First-principles data

Within r2SCAN+rVV10, Bi₂SrBaLi₂ (P3̄m1) is found to have an atomic volume of 30.9 Å³/atom.
Tl₂YbSr₂H₂ (I4/mmm) was studied in DFT (r2SCAN), where its atomic volume equals 24.4 Å³/atom.